Simulation summary

compound & symmetry & system & functional & longitudinal modulus used as AMSET input [GPa] \\
\hline
AgGaTeS & #33 & temperature: 900, bands: hse06, carriers: electrons, doping: 19 & strained cells' stresses (r²SCAN) & 80 \\
CuCdAuSiTe$_{4}$ & #7 & - & strained cells' stresses (r²SCAN+rVV10) & 82 \\
Cd$_{2}$Te$_{3}$O$_{8}$ & #1 & - & strained cells' stresses (r²SCAN) & 51 \\
ScAlCO & #166 & temperature: 300, bands: hse06, carriers: holes, doping: 19 & strained cells' stresses (r²SCAN) & 358 \\
Cu$_{2}$AgSnP$_{7}$ & #2 & - & strained cells' stresses (r²SCAN) & 133 \\
CdTe & #181 & - & strained cells' stresses (r²SCAN+rVV10) & 73 \\
CuSbTe$_{2}$ & #156 & - & strained cells' stresses (r²SCAN+rVV10) & 89 \\
Nb$_{2}$SiTe$_{4}$ & #14 & temperature: 600, bands: hse06, carriers: electrons, doping: 19 & strained cells' stresses (r²SCAN+rVV10) & 73 \\
LaIr4Sn3Sb9 & R3 & temperature: 300, bands: hse06, carriers: electrons, doping: 19 & strained cells' stresses (r²SCAN+rVV10) & 199 \\
Ca7Si2Bi2 & R-3m & temperature: 900, bands: hse06, carriers: holes, doping: 19 & strained cells' stresses (r²SCAN) & 63 \\
AgCu$_{2}$Sc$_{3}$Se$_{6}$ & #157 & temperature: 900, bands: hse06, carriers: holes, doping: 19 & strained cells' stresses (r²SCAN) & 104 \\
K4ZnBi2 & R-3m & temperature: 600, bands: hse06, carriers: holes, doping: 19 & strained cells' stresses (r²SCAN+rVV10) & 20 \\
Ba$_{4}$PdAs$_{2}$ & #9 & - & strained cells' stresses (r²SCAN+rVV10) & 56 \\
NaAgSb2 & P212121 & - & strained cells' stresses (r²SCAN) & 65 \\
KNaGa2Sb8 & Pmn21 & temperature: 600, bands: hse06, carriers: electrons, doping: 19 & strained cells' stresses (r²SCAN+rVV10) & 50 \\
SbAsTe3 & R3m & temperature: 600, bands: hse06, carriers: holes, doping: 19 & strained cells' stresses (r²SCAN+rVV10) & 60 \\
ZnGa$_{2}$SiSb$_{4}$ & #121 & temperature: 600, bands: hse06, carriers: electrons, doping: 19 & strained cells' stresses (r²SCAN+rVV10) & 104 \\
Cu$_{3}$TaTe$_{3}$Se & #160 & temperature: 600, bands: hse06, carriers: holes, doping: 19 & strained cells' stresses (r²SCAN+rVV10) & 71 \\
rosiaite-type CaSb$_{2}$O$_{6}$ & - & temperature: 300, carriers: electrons, doping: 19 & DFT (r2SCAN) & 185 \\
Pt$_{5}$SeS$_{4}$ & #84 & temperature: 600, bands: hse06, carriers: holes, doping: 19 & strained cells' stresses (r²SCAN) & 183 \\
PbS2 & P2 & temperature: 300, bands: hse06, carriers: holes, doping: 19 & strained cells' stresses (r²SCAN+rVV10) & 56 \\
NaBiTeSe & #160 & temperature: 900, bands: hse06, carriers: holes, doping: 19 & strained cells' stresses (r²SCAN) & 61 \\
AgAuAs$_{2}$Te$_{2}$ & #9 & temperature: 600, bands: hse06, carriers: holes, doping: 19 & strained cells' stresses (r²SCAN+rVV10) & 58 \\
calcium lead tin selenide CaPbSnSe3 & P3m1 & temperature: 600, bands: hse06, carriers: electrons, doping: 19 & strained cells' stresses (r²SCAN+rVV10) & 96 \\